DFT results

formula, symmetry, system, method, result
V2W3N5, "P-6m2, #187", -, vdW-DF-cx, density of states within about 0.2 eV of the Fermi level 0.372 states/eV per atom
PdNi3GeSi3, Pm, -, WC, density of states within about 0.2 eV of the Fermi level 0.277 states/eV per atom
Ti2V2Si3Ge, Pmm2, -1.5% uniaxial strain along [001], PBE, density of states within about 0.2 eV of the Fermi level 0.636 states/eV per atom
CoGe, Pm-3m, -, WC, density of states within about 0.2 eV of the Fermi level 0.755 states/eV per atom; mean Fermi velocity 3.171 10⁵ m/s; spin polarisation near the Fermi level -45.50 %; largest spin moment on one atom 0.696 μB